At the PBE0 level, Cs₂CaCl₄ (space group I4/mmm) shows a volume of 36.4 Å³ per atom.